Computed values

With HSE12, we obtain for NbKO₃ (space group Pm) a computed widest gap in the density of states around E_F of 3.362 eV and a computed energy gap between occupied and unoccupied states of 3.362 eV. With r2SCAN+D3(BJ)-ATM, we obtain for N substituting for O (site 3 of 4) in CuInW2O8 (space group P2) (1 in 16) a computed widest gap in the density of states around E_F of 0.942 eV and a computed energy gap between occupied and unoccupied states of 0.000 eV.